DFT results

1. HfSnGe2O8 in #35, -2.4% biaxial strain in the (010) plane: DFT-LDA theoretical smallest direct gap 2.073 eV
2. Sr2HfSnO6 in #225: MACE-MPA-0+D3(BJ) (machine-learned potential) formation energy -3.06 eV/atom
3. Al4NP3 in #160: DFT (PBE) lowest optical phonon at the zone centre (negative if imaginary) 83.68 cm⁻¹
4. BaCaHfZrO6 in I-4, -0.5% biaxial strain in the (100) plane: MACE-MPA-0 (machine-learned potential) volume 14.1 Å³/atom
5. α-SnS in #62, +1.2% biaxial strain in the (100) plane: DFT-LDA energy relative to the unstrained cell 1.921 meV/atom, mean in-plane stress, positive in tension 1.079 GPa
6. Au2Cu2InSb in #107: MACE-MPA-0 (machine-learned potential) shear modulus (Hill average) 19.86 GPa, Young's modulus (Hill average) 55.11 GPa, elastic constant C11 102.3 GPa, elastic constant C12 60.09 GPa, elastic constant C13 73.52 GPa, elastic constant C33 123.4 GPa
7. ScPb2TaO6 in #12: DFT (PBEsol) mean electron effective mass 0.30 m_e
8. Co3Ni4Ag in #10, on the lattice of Co3Ni4Cu: optB88-vdW density of states within about 0.2 eV of the Fermi level 1.231 states/eV per atom, spin polarisation near the Fermi level -73.85 %, largest spin moment on one atom 1.627 μB